Calculated properties

## FeRhGe (space group P-62m)
SevenNet-l3i5 (machine-learned potential) results
E_f: -0.30 eV per atom

## ZnMgO2 (space group P-4m2, tetragonal), neutral V_O, 32-site supercell, all Δμ = 0 relative to the elemental phases
rev-vdW-DF2 results
remark: doubtful: it includes the strain energy of another functional's geometry
ΔEf: 4.97 eV